DFT results

compound; space group; method; remark; excess enthalpy over a mechanical mixture of Pm InGa5P3As3 and Pm InGa5P3Sb3 [meV per atom]
InGa5P3SbAs2; Pm; MS2; doubtful: it includes the strain energy of another functional's geometry; 7.297